Task: estimate the one-shot HSE06 on r2SCAN+rVV10 orbitals and geometries result for a free-standing (011)-oriented film of polar orthorhombic HfO2 (Pmn21, 5 cation layers thick) (indexed on a 3.4 × 5.1 × 3.8 Å cell, with 2 × (O replaced by 2 F) on each face per 43 Å² cell, faces named by its polarization as cut) (remark: not checked against measurements; the film left that phase as it relaxed, and what it became depends on the search; rough, as the bare film leaves this phase).
Answer: total-energy change per oxygen atom of the bare film replaced by 2 F, with uptake of HF and release of H2O (exothermic if negative) -1.610 eV

Q: What does DFT-HSE06 give for Mg on Al's site next to interstitial H in wurtzite AlN [P63mc] (net spin 1 μB at charge -1 and 0 μB at charge -2) (remark: one charge is never the lowest (negative U); the pair isn't bound at some charges; such energies were too low in their lab check)?
A: The vertical optical emission energy, conduction band to defect, charge -1 before capture is 1.19 eV, the vertical optical transition energy for electron ionization at q = -2 is 3.93 eV, the classical (Franck-Condon) emission energy for radiative hole capture at charge -2 is 1.66 eV and the vertical photoionization energy for hole emission from charge state -1 is 4.40 eV.

Q: What does BEEF-vdW on rescaled rev-vdW-DF2 geometries give for atomic boron incorporated interstitially just below the Al-terminated (110) facet of Al3Ti (1.4 B atoms/nm², most stable site up to 2.15 Å deep) (remark: the same calculation in rev-vdW-DF2 missed its lab check on pure metals)?
A: The absorption energy of B relative to BH3(g) − 3/2 H2(g) (negative = exothermic) is -0.28 eV and the energy relative to adsorbed B is -0.73 eV.

Task: estimate the LDA + Landauer transport result for the Ru-decorated Σ13 [001](320) symmetrical tilt boundary in fcc copper (substituting for Cu, 4.34 solute atoms per nm²) (remark: the same calculation in r2SCAN missed its lab check on pure metals' clean boundaries; what a magnetic solute adds depends strongly on the functional; the functionals differ on the solute's moment; may not be converged; its magnetic state is unsure).
Answer: AR_↑ 1.17 fΩ m² and spin-down areal resistance 1.17 fΩ m²